Computed values

Sr2ScTaO6 [P21/c] | r2SCAN meta-GGA | energy given off on taking up solid Si: 0.63 eV per Si atom | mass that the first step takes up as Si: 10.5 %
M-NbYO4 | r2SCAN meta-GGA | energy given off on taking up solid Si: 1.06 eV per Si atom | mass that the first step takes up as Si: 11.9 %